DFT results

tetragonal ordered Mg₀.₅Cd₀.₅GeAs₂ [I4̄] was studied in LDA, where its Θ_D (elastic) equals 271.2 K.